Relaxed structures from a DFT study of interstitial W in InAl3P4 (P-43m)

They can include metastable forms and reference structures, such as a clean host or a free molecule. Learned potentials proposed many of the starting structures, and made any amorphous part.

A periodic cell (Al36In12P48W, charge +1, atomic moments summing to 0.8 μB), relaxed in r2SCAN:
97
Lattice="5.5794 11.1589 5.5794 5.5794 5.5794 -11.1589 -5.5794 11.1589 -5.5794" pbc="T T T"
Al 2.724 16.646 -13.881
Al 2.78 22.296 -13.945
P 1.425 15.224 -12.579
Al 2.791 19.544 -11.185
Al 2.797 13.918 -11.14
In 0.006 16.731 -11.139
In 5.576 22.345 -11.146
P 4.155 9.682 -9.741
P 1.442 12.6 -9.69
P -1.447 15.252 -9.699
P 4.125 15.279 -9.713
P 1.474 18.2 -9.719
P 4.133 20.854 -9.719
Al 5.615 8.379 -8.375
Al 2.843 11.16 -8.426
Al 5.579 13.943 -8.374
Al 2.793 16.736 -8.381
Al 0.008 19.525 -8.377
Al 5.583 19.516 -8.381
Al 2.791 22.298 -8.378
Al 5.572 25.075 -8.386
Al -2.765 11.142 -8.33
Al -0.004 13.936 -8.326
P 1.582 9.571 -7.166
P 4.164 7.003 -7.067
P 7.028 9.712 -7.031
P 4.103 12.617 -7.038
P 1.456 15.284 -7.038
P 7.04 15.266 -7.049
P 4.122 18.19 -7.049
P 7.041 20.848 -7.047
P 1.458 20.853 -7.04
P 4.121 23.756 -7.047
P -1.448 12.606 -6.919
In 0.176 10.934 -5.755
Al 2.854 8.308 -5.583
Al -2.777 8.384 -5.592
In -5.56 11.147 -5.585
In 5.569 11.173 -5.576
Al 2.748 13.938 -5.575
Al 8.376 13.94 -5.592
Al -2.89 14.078 -5.631
In 0.004 16.737 -5.59
In 5.569 16.71 -5.609
Al 2.794 19.523 -5.587
Al 8.375 19.508 -5.599
In 5.585 22.305 -5.592
Al 2.795 25.089 -5.586
W -1.402 12.564 -4.182
P 7.051 18.147 -4.158
P 1.46 7.038 -4.142
P 4.119 9.698 -4.133
P -1.442 9.755 -4.141
P -4.082 12.621 -4.129
P 1.338 12.606 -4.135
P 7.049 12.609 -4.129
P -1.457 15.263 -4.127
P 4.115 15.259 -4.136
P 9.717 15.27 -4.135
P 1.462 18.189 -4.13
P 4.131 20.858 -4.125
Al 5.576 19.464 -2.859
Al 2.81 5.589 -2.826
Al 0.01 8.384 -2.804
Al 2.749 11.144 -2.815
Al 5.578 13.929 -2.801
Al 2.818 16.749 -2.81
Al 8.378 16.709 -2.797
Al -0.002 19.516 -2.803
Al 0.05 14.077 -2.692
P 1.412 4.168 -1.529
P -1.459 7.045 -1.484
P 4.123 7.032 -1.47
P 1.458 9.691 -1.458
P -1.455 12.628 -1.498
P 4.107 12.595 -1.485
P 7.037 15.26 -1.465
P -1.46 18.185 -1.475
P 4.138 18.198 -1.463
P 1.456 20.847 -1.464
P 1.518 15.33 -1.409
In -0.004 5.606 -0.015
Al 2.795 8.356 -0.001
In -0.002 11.148 -0.021
In 5.586 11.156 -0.012
Al 2.813 13.918 0.008
In 5.591 16.727 -0.015
P 4.133 9.695 1.439
P 1.456 12.598 1.446
P 4.137 15.272 1.442
P 1.461 7.026 1.457
P 7.065 12.59 1.465
P 1.488 18.199 1.453
Al 2.796 11.137 2.778
Al 5.573 13.915 2.758
Al 2.798 16.718 2.782
P 4.134 12.598 4.112

A periodic cell (Al36In12P48W, charge +3, atomic moments summing to 2.3 μB), relaxed in r2SCAN:
97
Lattice="5.5794 11.1589 5.5794 5.5794 5.5794 -11.1589 -5.5794 11.1589 -5.5794" pbc="T T T"
Al 2.639 16.583 -13.796
P 4.096 12.637 -12.637
P 1.358 15.183 -12.517
In 5.541 11.203 -11.154
Al 2.766 19.543 -11.158
Al 2.79 13.906 -11.108
In -0.036 16.738 -11.1
In 5.556 22.363 -11.113
P 4.145 9.669 -9.732
P 1.435 12.577 -9.675
P 7.038 12.589 -9.694
P -1.48 15.248 -9.677
P 4.123 15.276 -9.705
P 1.462 18.19 -9.705
P 7.023 18.177 -9.697
P 4.128 20.842 -9.712
Al 2.844 11.152 -8.412
Al 5.579 13.935 -8.358
Al 2.801 16.741 -8.372
Al 8.36 16.706 -8.367
Al 0.001 19.524 -8.361
Al 5.573 19.513 -8.361
Al 2.77 22.283 -8.374
Al 8.364 22.295 -8.37
Al 5.53 25.063 -8.379
Al 5.588 8.378 -8.345
Al 8.341 11.132 -8.342
Al 0.006 13.947 -8.345
P 1.578 9.558 -7.164
P 4.142 6.992 -7.06
P 7.018 9.698 -7.02
P 4.1 12.608 -7.026
P 1.459 15.276 -7.045
P 7.027 15.261 -7.036
P 4.113 18.189 -7.029
P 9.692 18.18 -7.034
P 1.444 20.846 -7.028
P 7.028 20.854 -7.037
P 4.097 23.738 -7.041
P -1.472 12.604 -6.923
In 0.201 10.953 -5.784
Al -2.942 14.084 -5.713
Al 2.848 8.31 -5.569
In 5.563 11.171 -5.56
Al 8.358 13.932 -5.586
Al 2.765 13.956 -5.585
In 0.019 16.727 -5.602
In 5.559 16.705 -5.597
Al 2.776 19.517 -5.576
Al 8.349 19.507 -5.59
In 5.568 22.301 -5.587
Al 2.781 25.082 -5.585
W -1.418 12.558 -4.165
P 1.44 7.05 -4.139
P 4.11 9.699 -4.12
P -1.461 9.81 -4.12
P -4.052 12.6 -4.117
P 1.339 12.602 -4.114
P 7.038 12.603 -4.12
P -1.459 15.196 -4.123
P 4.106 15.256 -4.118
P 9.706 15.273 -4.134
P 7.033 18.149 -4.145
P 1.443 18.173 -4.118
P 4.115 20.86 -4.116
Al 5.555 19.463 -2.853
Al 2.789 5.601 -2.816
Al 0.013 8.38 -2.773
Al 2.77 11.125 -2.763
Al 5.579 13.931 -2.791
Al 8.354 16.702 -2.796
Al 2.818 16.759 -2.799
Al -0.023 19.503 -2.804
Al 2.761 22.281 -2.776
Al 0.134 14.081 -2.637
P 1.356 4.194 -1.54
P 4.117 7.016 -1.454
P -1.467 12.601 -1.528
P 4.108 12.602 -1.469
P -1.468 18.172 -1.469
P 1.433 20.839 -1.464
P 1.46 9.675 -1.437
P 7.027 15.263 -1.449
P 1.532 15.361 -1.358
P 4.128 18.211 -1.44
Al 2.801 8.34 0.02
In 0.02 11.125 0.006
In 5.573 11.142 -0.002
Al 2.812 13.907 0.033
In 5.579 16.724 -0.008
Al 2.765 19.541 -0.014
P 4.124 15.275 1.449
P 4.12 9.69 1.453
P 7.042 12.597 1.465
P 1.477 18.216 1.478
Al 5.54 13.904 2.755
In 5.568 11.13 5.553

A periodic cell (Al18In6P24W, charge +3, net moment 3 μB), relaxed in HSE06:
49
Lattice="-5.5794 -5.5794 5.5794 -5.5794 5.5794 5.5794 -5.5794 0 -11.1589" pbc="T T T"
P -7.025 -1.444 -9.651
P -7.041 1.476 -6.997
Al -8.55 -2.628 -5.715
In -5.593 0.03 -5.554
Al -8.404 2.835 -5.578
P -9.638 -4.146 -4.13
P -7.036 -1.526 -4.125
P -12.608 -1.428 -4.098
P -9.717 1.471 -4.116
Al -11.187 -2.813 -2.811
Al -8.356 0.033 -2.818
Al -2.762 0.059 -2.779
Al -11.194 2.764 -2.761
Al -5.432 -2.63 -2.622
P -9.582 -1.574 -1.586
P -7 -4.146 -1.516
P -7.053 1.475 -1.466
P -9.8 4.044 -1.352
P -4.045 -1.341 -1.346
P -12.66 1.446 -1.32
In -10.976 -0.201 -0.198
Al -8.352 -2.818 0.011
In -5.607 0.061 0.04
Al -8.383 2.77 0.035
P -7.074 -1.434 1.431
W -12.582 1.421 1.42
P -9.724 -4.104 1.468
P -12.624 -1.329 1.463
P -9.84 1.446 1.473
P -4.135 1.495 1.466
P -7.074 4.14 1.456
Al -5.627 -2.783 2.767
Al -11.156 -2.743 2.818
Al -8.416 -0.02 2.814
Al -2.788 0.059 2.776
Al -5.616 2.793 2.784
Al -14.096 -0.138 2.954
P -4.231 -1.338 4.043
P -9.694 -1.471 4.146
P -7.095 1.479 4.103
P -4.155 4.105 4.121
P -7.011 -4.1 4.164
Al -8.359 -2.78 5.609
In -11.116 -0.045 5.604
In -5.645 0.063 5.587
Al -8.351 2.79 5.629
In -5.585 5.534 5.562
P -9.713 1.466 7.059
Al -8.416 -0.022 8.405

A periodic cell (Al18In6P24W, charge +2, net moment 2 μB), relaxed in HSE06 with forces of up to 0.18 eV/Å left:
49
Lattice="-5.5794 -5.5794 5.5794 -5.5794 5.5794 5.5794 -5.5794 0 -11.1589" pbc="T T T"
P -7.017 -1.443 -9.67
P -7.035 1.471 -7.021
Al -8.533 -2.631 -5.716
In -5.604 0.01 -5.557
Al -8.388 2.811 -5.582
In -11.138 5.554 -5.584
P -9.637 -4.11 -4.141
P -7.037 -1.539 -4.126
P -12.621 -1.435 -4.099
P -9.712 1.466 -4.113
Al -11.173 -2.81 -2.82
Al -8.341 0.017 -2.822
Al -2.76 0.054 -2.785
Al -11.187 2.772 -2.758
Al -13.967 0 -2.742
Al -5.474 -2.64 -2.6
P -9.583 -1.568 -1.574
P -7.002 -4.111 -1.48
P -4.045 -1.345 -1.352
P -7.064 1.471 -1.449
P -9.773 4.08 -1.388
P -12.646 1.468 -1.322
In -11.024 -0.227 -0.171
Al -8.347 -2.811 0.025
In -5.613 0.051 0.043
Al -8.41 2.776 0.032
W -12.585 1.416 1.427
P -9.724 -4.113 1.467
P -12.626 -1.404 1.462
P -7.082 -1.422 1.461
P -9.867 1.468 1.467
P -4.136 1.491 1.466
P -7.073 4.126 1.46
Al -11.166 -2.768 2.815
Al -5.627 -2.786 2.77
Al -8.448 0.008 2.802
Al -2.781 0.051 2.767
Al -5.609 2.797 2.793
Al -14.016 -0.114 2.911
P -4.23 -1.336 4.041
P -9.714 -1.464 4.14
P -7.094 1.473 4.102
P -4.135 4.109 4.122
P -7.015 -4.106 4.165
Al -8.37 -2.775 5.6
In -11.144 -0.031 5.603
In -5.646 0.058 5.595
Al -8.352 2.787 5.627
P -9.712 1.459 7.061

A periodic cell (Al18In6P24W, charge +1, net moment 1 μB), relaxed in HSE06 with forces of up to 0.18 eV/Å left:
49
Lattice="-5.5794 -5.5794 5.5794 -5.5794 5.5794 5.5794 -5.5794 0 -11.1589" pbc="T T T"
P -7.04 -1.456 -9.675
P -7.04 1.48 -7.023
Al -8.488 -2.636 -5.633
In -5.593 0.027 -5.558
Al -8.387 2.819 -5.57
In -11.14 5.554 -5.558
P -9.663 -4.119 -4.118
P -7.042 -1.467 -4.116
P -12.631 -1.432 -4.102
P -9.731 1.48 -4.107
Al -11.173 -2.803 -2.826
Al -8.351 0.036 -2.819
Al -2.768 0.043 -2.785
Al -5.515 -2.637 -2.681
Al -13.961 0.005 -2.732
Al -11.208 2.773 -2.741
P -9.591 -1.556 -1.57
P -7.014 -4.118 -1.496
P -4.069 -1.375 -1.381
P -7.062 1.484 -1.443
P -9.768 4.086 -1.392
P -12.647 1.459 -1.321
In -11.019 -0.212 -0.153
Al -8.329 -2.809 0.005
In -5.61 0.04 0.026
Al -8.412 2.782 0.044
W -12.586 1.417 1.425
P -9.705 -4.1 1.464
P -12.624 -1.406 1.462
P -7.062 -1.435 1.463
P -9.838 1.459 1.463
P -4.135 1.481 1.463
P -7.058 4.129 1.463
Al -11.167 -2.76 2.801
Al -5.611 -2.791 2.782
Al -8.439 0.005 2.784
Al -2.786 0.04 2.781
Al -5.607 2.791 2.796
Al -14.027 -0.108 2.879
P -9.706 -1.465 4.137
P -4.198 -1.37 4.074
P -7.087 1.462 4.108
P -4.142 4.112 4.127
P -7.013 -4.12 4.162
Al -8.366 -2.782 5.596
In -11.159 -0.022 5.578
In -5.63 0.045 5.595
Al -8.368 2.779 5.617
P -9.717 1.445 7.057

A periodic cell (Al18In6P24W), relaxed in HSE06 with forces of up to 0.19 eV/Å left:
49
Lattice="-5.5794 -5.5794 5.5794 -5.5794 5.5794 5.5794 -5.5794 0 -11.1589" pbc="T T T"
Al -8.353 0.016 -8.382
P -7.037 1.46 -7.023
Al -8.457 -2.715 -5.653
In -5.599 -0.017 -5.557
Al -8.357 2.824 -5.57
P -9.667 -4.124 -4.112
P -7.043 -1.502 -4.116
P -9.702 1.472 -4.123
P -12.596 4.12 -4.117
Al -11.163 -2.826 -2.819
Al -13.948 -0.001 -2.76
Al -8.333 0.01 -2.833
Al -2.768 0.019 -2.804
Al -11.184 2.756 -2.762
Al -5.501 -2.714 -2.708
P -9.601 -1.549 -1.561
P -7.027 -4.122 -1.492
P -7.039 1.473 -1.467
P -4.075 -1.401 -1.406
P -12.647 1.458 -1.395
P -9.748 4.075 -1.408
In -11.01 -0.156 -0.161
Al -8.34 -2.83 -0.005
In -16.697 -0.009 0.008
In -5.602 0.02 0.007
Al -8.39 2.76 0.023
W -12.574 1.403 1.413
P -7.036 4.118 1.443
P -9.709 -4.12 1.456
P -7.051 -1.455 1.452
P -12.624 -1.392 1.464
P -9.766 1.457 1.468
P -4.125 1.461 1.453
Al -11.166 -2.756 2.774
Al -5.593 -2.801 2.768
Al -8.409 0.001 2.779
Al -5.589 2.785 2.788
Al -14.029 -0.073 2.877
P -7.013 -4.134 4.134
P -9.696 -1.47 4.123
P -4.177 -1.4 4.08
P -7.055 1.45 4.115
P -4.125 4.108 4.117
In -11.158 -0.011 5.549
Al -8.36 -2.796 5.577
In -5.602 0.022 5.597
Al -8.355 2.779 5.602
P -7.042 -1.457 7.043
P -9.706 1.436 7.034

A periodic cell (Al18In6P24W, charge -1, net moment 1 μB), relaxed in HSE06 with forces of up to 0.12 eV/Å left:
49
Lattice="-5.5794 -5.5794 5.5794 -5.5794 5.5794 5.5794 -5.5794 0 -11.1589" pbc="T T T"
P -7.043 1.453 -7.031
P -9.694 4.103 -7.034
Al -8.469 -2.721 -5.647
In -5.602 0 -5.552
Al -8.343 2.814 -5.558
P -9.67 -4.131 -4.131
P -12.613 -1.465 -4.104
P -7.044 -1.508 -4.116
P -9.704 1.463 -4.128
P -12.584 4.113 -4.103
Al -11.151 -2.85 -2.813
Al -13.958 -0.005 -2.77
Al -8.333 0.016 -2.831
Al -2.753 0.016 -2.793
Al -5.508 -2.717 -2.698
Al -11.177 2.727 -2.744
P -9.601 -1.558 -1.561
P -7.006 -4.128 -1.49
P -7.036 1.466 -1.461
P -4.072 -1.393 -1.405
P -12.671 1.457 -1.393
P -9.756 4.073 -1.402
In -10.985 -0.11 -0.187
Al -8.345 -2.855 -0.018
In -16.71 -0.018 -0.002
In -5.597 0.015 0.017
Al -8.409 2.737 0.017
P -7.064 -1.461 1.442
W -12.576 1.389 1.414
P -7.05 4.11 1.435
P -9.7 -4.126 1.465
P -12.617 -1.38 1.457
P -9.769 1.459 1.491
P -4.124 1.48 1.45
Al -11.178 -2.766 2.761
Al -5.591 -2.775 2.762
Al -8.402 -0.002 2.786
Al -2.782 0.014 2.762
Al -5.588 2.81 2.787
Al -14.038 -0.06 2.887
P -7.009 -4.113 4.132
P -9.703 -1.474 4.111
P -4.174 -1.389 4.077
P -7.052 1.466 4.111
Al -8.361 -2.772 5.575
In -11.15 -0.022 5.561
In -5.612 0.019 5.593
Al -8.347 2.804 5.602
P -9.703 1.452 7.029

A periodic cell (Al18In6P24W, charge +4, net moment 2 μB), relaxed in HSE06 with forces of up to 0.10 eV/Å left:
49
Lattice="-5.5794 -5.5794 5.5794 -5.5794 5.5794 5.5794 -5.5794 0 -11.1589" pbc="T T T"
P -7 1.403 -7.07
Al -8.351 -2.622 -5.616
In -5.572 -0.008 -5.552
Al -8.344 2.616 -5.584
P -9.677 -4.199 -4.146
P -7.021 -1.456 -4.102
P -9.707 1.404 -4.126
P -12.674 4.032 -4.047
Al -5.57 -2.784 -2.773
Al -11.238 -2.716 -2.752
Al -8.32 0.016 -2.794
Al -2.829 -0.006 -2.792
Al -11.053 2.816 -2.836
P -9.636 -1.514 -1.521
P -7.022 1.494 -1.481
P -7.013 -4.109 -1.443
P -15.228 -1.401 -1.42
P -4.14 -1.437 -1.45
P -12.646 1.446 -1.437
P -9.712 4.082 -1.398
Al -8.33 -2.795 0.023
W -13.95 0.003 -0.006
In -10.892 -0.001 -0.021
In -5.58 0.02 -0.005
In -0.287 -0.019 0.025
Al -8.32 2.781 0.021
P -9.696 -4.121 1.425
P -12.649 -1.415 1.417
P -7.022 -1.436 1.444
P -9.661 1.488 1.496
P -4.121 1.48 1.476
P -7.043 4.164 1.46
Al -5.689 2.724 2.702
Al -5.599 -2.783 2.769
Al -8.332 -0.005 2.787
Al -2.828 -0.001 2.792
Al -11.037 -2.842 2.853
Al -13.954 -0.012 2.976
P -7.082 -4.094 4.089
P -9.691 -1.414 4.119
P -4.163 -1.447 4.103
P -7.043 1.472 4.141
In -5.596 0.006 5.547
Al -8.414 -2.788 5.563
In -11.162 -0.013 5.573
Al -8.411 2.786 5.551
P -7.037 -1.471 6.987
P -9.741 1.482 7.007
Al -8.367 0.034 8.186

A periodic cell (Al18In6P24W, charge -2, net moment 2 μB), relaxed in HSE06:
49
Lattice="-5.5794 -5.5794 5.5794 -5.5794 5.5794 5.5794 -5.5794 0 -11.1589" pbc="T T T"
P -7.041 -1.471 -9.672
Al -8.373 0.018 -8.352
P -7.064 1.482 -7.006
Al -8.366 -2.74 -5.584
In -11.161 0.012 -5.555
In -5.576 0.01 -5.61
Al -8.366 2.908 -5.586
P -9.673 1.485 -4.16
P -9.696 -4.042 -4.092
P -12.626 -1.434 -4.1
P -7.012 -1.429 -4.127
Al -11.2 -2.81 -2.792
Al -13.973 0.007 -2.755
Al -8.363 0.023 -2.814
Al -2.766 -0.016 -2.797
Al -11.114 2.767 -2.791
P -7.008 -4.119 -1.468
P -9.687 -1.472 -1.493
P -4.115 -1.466 -1.463
P -7.012 1.448 -1.463
P -12.621 1.549 -1.494
P -9.69 4.145 -1.483
Al -8.357 -2.792 -0.027
In -11.132 -0.078 0.019
W -13.947 0.031 0.001
In -5.578 -0.02 -0.005
Al -8.377 2.792 -0.045
P -9.657 -4.154 1.432
P -9.697 1.451 1.424
P -7.049 4.107 1.425
P -7.041 -1.464 1.459
P -4.142 1.446 1.455
P -12.57 -1.532 1.6
Al -11.093 -2.815 2.776
Al -5.58 -2.794 2.811
Al -13.918 0.011 2.764
Al -8.393 -0.012 2.784
Al -11.153 2.784 2.76
Al -5.642 2.76 2.796
P -4.176 4.051 3.982
P -7.048 -4.123 4.138
P -9.683 -1.47 4.146
P -4.145 -1.429 4.123
P -7.081 1.425 4.141
In -5.616 5.512 5.539
Al -8.36 -2.785 5.619
In -11.154 -0.007 5.577
Al -8.376 2.788 5.604
P -9.721 1.458 7.046

A periodic cell (Al18In6P24W, charge +6), relaxed in HSE06:
49
Lattice="-5.5794 -5.5794 5.5794 -5.5794 5.5794 5.5794 -5.5794 0 -11.1589" pbc="T T T"
P -7.116 -1.526 -9.613
P -7.002 1.398 -7.047
Al -8.358 -2.545 -5.571
Al -8.354 2.581 -5.571
In -5.553 0.018 -5.525
P -9.631 -4.201 -4.187
P -6.981 -1.444 -4.084
P -9.711 1.399 -4.096
Al -10.989 2.93 -2.905
Al -5.543 -2.773 -2.757
Al -8.292 0.023 -2.788
Al -2.822 0 -2.781
Al -11.301 -2.651 -2.664
Al -5.374 2.654 -2.625
P -9.594 -1.529 -1.53
P -7.027 1.499 -1.46
P -6.981 -4.087 -1.427
P -15.202 -1.368 -1.361
P -4.127 -1.423 -1.441
P -12.661 1.385 -1.376
P -9.702 4.108 -1.379
Al -8.296 -2.786 0.045
W -13.933 0.026 0.006
In -10.794 -0.017 0.002
In -5.565 0.024 0.005
In -0.337 -0.015 0.009
Al -8.303 2.8 0.036
P -9.668 -4.105 1.429
P -12.669 -1.367 1.38
P -7.003 -1.42 1.455
P -9.637 1.507 1.516
P -4.107 1.499 1.475
P -7.036 4.188 1.466
Al -5.755 2.658 2.641
Al -5.593 -2.775 2.77
Al -8.308 0.001 2.796
Al -2.841 0.024 2.803
Al -13.918 0.007 3.033
P -7.08 -4.07 4.079
P -9.675 -1.392 4.128
P -4.152 -1.446 4.096
P -7.041 1.477 4.167
In -5.576 0.017 5.537
Al -8.41 -2.778 5.56
In -11.145 -0.009 5.586
Al -8.413 2.795 5.552
P -7.012 -1.468 6.972
P -9.731 1.492 7.021
Al -8.373 0.008 8.14

A periodic cell (Al18In6P24W, charge +5, net moment 1 μB), relaxed in HSE06:
49
Lattice="-5.5794 -5.5794 5.5794 -5.5794 5.5794 5.5794 -5.5794 0 -11.1589" pbc="T T T"
P -7.012 1.398 -7.069
Al -8.357 -2.589 -5.587
Al -8.362 2.595 -5.589
In -5.569 0.005 -5.55
P -9.657 -4.201 -4.162
P -7.001 -1.449 -4.097
P -9.716 1.403 -4.108
Al -11.04 2.876 -2.874
Al -5.564 -2.785 -2.769
Al -8.315 0.013 -2.796
Al -2.836 -0.003 -2.793
Al -11.272 -2.697 -2.728
Al -5.438 2.688 -2.669
P -9.622 -1.532 -1.529
P -4.138 -1.438 -1.453
P -7.041 1.484 -1.465
P -6.999 -4.104 -1.433
P -15.216 -1.389 -1.408
P -12.663 1.397 -1.416
P -9.712 4.089 -1.393
Al -8.319 -2.799 0.032
W -13.944 0.012 0.001
In -10.842 -0.014 -0.015
In -5.575 0.014 -0.004
In -0.313 -0.034 -0.011
Al -8.317 2.793 0.03
P -9.7 -4.11 1.426
P -12.676 -1.394 1.391
P -7.018 -1.434 1.445
P -9.652 1.49 1.502
P -4.117 1.484 1.466
P -7.042 4.174 1.466
Al -5.718 2.69 2.671
Al -5.598 -2.785 2.763
Al -8.322 -0.007 2.791
Al -2.842 0.007 2.79
Al -13.954 0.009 3.003
P -7.087 -4.085 4.077
P -4.156 -1.456 4.096
P -9.693 -1.409 4.115
P -7.04 1.468 4.149
In -5.583 0.006 5.538
Al -8.417 2.78 5.543
Al -8.417 -2.786 5.554
In -11.158 -0.018 5.577
P -7.026 -1.475 6.967
P -9.741 1.481 7.008
P -7.112 4.047 7.102
Al -8.377 0.008 8.155

A periodic cell (Al18In6P24W, charge +3, net moment 3 μB), relaxed in DD-RSH-CAM:
49
Lattice="-5.5794 -5.5794 5.5794 -5.5794 5.5794 5.5794 -5.5794 0 -11.1589" pbc="T T T"
P -7.027 -1.447 -9.648
P -7.044 1.48 -6.999
Al -8.552 -2.627 -5.717
In -5.593 0.031 -5.555
Al -8.404 2.837 -5.576
P -9.638 -4.144 -4.128
P -7.038 -1.527 -4.123
P -12.611 -1.429 -4.095
P -9.715 1.474 -4.113
Al -11.187 -2.813 -2.811
Al -8.356 0.034 -2.819
Al -2.762 0.059 -2.78
Al -11.195 2.763 -2.759
Al -5.43 -2.629 -2.621
P -9.575 -1.581 -1.594
P -7.001 -4.144 -1.516
P -7.056 1.478 -1.468
P -9.799 4.04 -1.353
P -4.04 -1.342 -1.347
P -12.662 1.447 -1.32
In -10.972 -0.205 -0.202
Al -8.351 -2.818 0.011
In -5.607 0.061 0.04
Al -8.384 2.769 0.036
P -7.077 -1.435 1.433
W -12.584 1.422 1.422
P -9.722 -4.1 1.47
P -12.625 -1.329 1.464
P -9.839 1.446 1.473
P -4.132 1.498 1.468
P -7.077 4.138 1.459
Al -5.628 -2.783 2.766
Al -11.157 -2.741 2.818
Al -8.418 -0.019 2.814
Al -2.788 0.06 2.776
Al -5.617 2.793 2.784
Al -14.097 -0.14 2.955
P -4.23 -1.339 4.039
P -9.691 -1.474 4.144
P -7.099 1.482 4.1
P -4.153 4.101 4.118
P -7.013 -4.098 4.163
Al -8.358 -2.779 5.609
In -11.115 -0.046 5.605
In -5.646 0.064 5.586
Al -8.351 2.79 5.63
In -5.585 5.533 5.562
P -9.71 1.468 7.062
Al -8.416 -0.022 8.407

A periodic cell (Al18In6P24W, charge +2, net moment 2 μB), relaxed in DD-RSH-CAM:
49
Lattice="-5.5794 -5.5794 5.5794 -5.5794 5.5794 5.5794 -5.5794 0 -11.1589" pbc="T T T"
P -7.021 -1.45 -9.661
P -7.036 1.471 -7.017
Al -8.532 -2.633 -5.712
In -5.596 0.007 -5.56
Al -8.395 2.812 -5.583
In -11.145 5.547 -5.584
P -9.645 -4.111 -4.145
P -7.037 -1.532 -4.124
P -12.618 -1.429 -4.097
P -9.715 1.464 -4.112
Al -11.176 -2.811 -2.82
Al -8.348 0.015 -2.819
Al -2.763 0.054 -2.78
Al -11.182 2.773 -2.751
Al -13.974 -0.003 -2.741
Al -5.472 -2.642 -2.604
P -9.593 -1.566 -1.574
P -6.999 -4.11 -1.476
P -7.066 1.47 -1.452
P -4.05 -1.346 -1.355
P -9.759 4.082 -1.394
P -12.65 1.465 -1.326
In -11.023 -0.224 -0.169
Al -8.355 -2.811 0.019
In -5.614 0.051 0.044
Al -8.407 2.776 0.033
W -12.587 1.418 1.43
P -9.724 -4.112 1.471
P -12.625 -1.408 1.459
P -7.086 -1.428 1.454
P -9.858 1.465 1.47
P -4.133 1.496 1.464
P -7.076 4.128 1.464
Al -11.165 -2.764 2.818
Al -5.625 -2.777 2.771
Al -8.442 0.004 2.804
Al -2.78 0.054 2.766
Al -5.612 2.794 2.791
Al -14.012 -0.11 2.904
P -4.217 -1.339 4.039
P -9.704 -1.469 4.14
P -7.099 1.479 4.106
P -4.142 4.105 4.12
P -7.012 -4.102 4.16
Al -8.363 -2.774 5.601
In -11.138 -0.038 5.602
In -5.642 0.056 5.587
Al -8.358 2.793 5.628
P -9.714 1.464 7.064

A periodic cell (Al18In6P24W, charge +1, net moment 1 μB), relaxed in DD-RSH-CAM with forces of up to 0.18 eV/Å left:
49
Lattice="-5.5794 -5.5794 5.5794 -5.5794 5.5794 5.5794 -5.5794 0 -11.1589" pbc="T T T"
P -7.042 -1.458 -9.671
P -7.042 1.482 -7.024
Al -8.489 -2.635 -5.633
In -5.593 0.027 -5.558
Al -8.385 2.821 -5.569
In -11.14 5.552 -5.559
P -9.664 -4.117 -4.117
P -7.043 -1.468 -4.115
P -12.634 -1.433 -4.1
P -9.729 1.483 -4.105
Al -11.174 -2.803 -2.827
Al -8.35 0.037 -2.819
Al -2.768 0.043 -2.785
Al -5.516 -2.635 -2.68
Al -13.959 0.006 -2.73
Al -11.208 2.772 -2.74
P -9.584 -1.562 -1.577
P -7.014 -4.117 -1.496
P -4.065 -1.376 -1.382
P -7.064 1.487 -1.445
P -9.766 4.083 -1.394
P -12.648 1.46 -1.318
In -11.016 -0.216 -0.157
Al -8.328 -2.809 0.005
In -5.61 0.039 0.025
Al -8.414 2.781 0.044
W -12.591 1.42 1.43
P -9.703 -4.098 1.466
P -12.625 -1.404 1.463
P -7.064 -1.436 1.465
P -9.841 1.46 1.463
P -4.133 1.483 1.464
P -7.061 4.126 1.465
Al -11.168 -2.759 2.8
Al -5.611 -2.791 2.782
Al -8.441 0.006 2.782
Al -2.786 0.04 2.781
Al -5.607 2.79 2.796
Al -14.028 -0.107 2.88
P -9.704 -1.467 4.134
P -4.197 -1.372 4.071
P -7.09 1.463 4.105
P -4.139 4.11 4.124
P -7.015 -4.118 4.161
Al -8.367 -2.781 5.595
In -11.158 -0.023 5.579
In -5.63 0.045 5.594
Al -8.368 2.778 5.617
P -9.715 1.447 7.06

A periodic cell (Al18In6P24W), relaxed in DD-RSH-CAM with forces of up to 0.19 eV/Å left:
49
Lattice="-5.5794 -5.5794 5.5794 -5.5794 5.5794 5.5794 -5.5794 0 -11.1589" pbc="T T T"
Al -8.353 0.016 -8.382
P -7.04 1.462 -7.024
Al -8.458 -2.714 -5.651
In -5.598 -0.017 -5.558
Al -8.355 2.826 -5.569
P -9.667 -4.122 -4.109
P -7.044 -1.502 -4.115
P -9.699 1.475 -4.122
P -12.597 4.118 -4.114
Al -11.164 -2.826 -2.819
Al -13.946 -0.001 -2.758
Al -8.332 0.011 -2.834
Al -2.767 0.019 -2.804
Al -11.185 2.754 -2.761
Al -5.502 -2.713 -2.707
P -9.595 -1.555 -1.568
P -7.029 -4.12 -1.492
P -7.041 1.476 -1.469
P -4.072 -1.404 -1.408
P -12.648 1.459 -1.391
P -9.745 4.071 -1.411
In -11.007 -0.159 -0.165
Al -8.339 -2.83 -0.005
In -16.697 -0.01 0.008
In -5.602 0.019 0.006
Al -8.391 2.758 0.023
W -12.579 1.408 1.418
P -7.039 4.115 1.445
P -9.707 -4.118 1.459
P -7.054 -1.456 1.454
P -12.624 -1.389 1.464
P -9.77 1.458 1.469
P -4.123 1.462 1.454
Al -11.166 -2.754 2.772
Al -5.594 -2.801 2.767
Al -8.411 0.002 2.777
Al -5.589 2.784 2.788
Al -14.03 -0.072 2.877
P -7.014 -4.132 4.133
P -9.694 -1.472 4.12
P -4.174 -1.402 4.077
P -7.057 1.451 4.113
P -4.122 4.105 4.114
In -11.158 -0.011 5.55
Al -8.361 -2.796 5.577
In -5.601 0.022 5.597
Al -8.354 2.778 5.602
P -7.044 -1.459 7.045
P -9.704 1.437 7.036
